Formula; Method; Shortest interfacial Al–Mo bond, adsorbate Al to surface Mo [Å]; Shortest interfacial C–Mo bond, adsorbate C to surface Mo [Å]; Shortest interfacial F–Mo bond, adsorbate F to surface Mo [Å]; d_Al–C of the adsorbed species [Å]; d_Al–F of the adsorbed species [Å]
Al(CH3)2F on Mo(111); rev-vdW-DF2; 2.69; 2.29; 2.21; 2.17; 1.81